Computed values

Within DFT-PBEsol, the band of the twist of SiH2 bonded to two Ge (one mode per cell) at the reacting site after the step SiH2(g) → SiH2* (at the two atoms of one dimer (bare Ge and bare Ge)) on adsorbate-free Si(001)-(2x1) (lateral cell size 2.4 nm²) (remark: the product may have lower forms) is found to have a wave number (harmonic) of 518 cm^-1.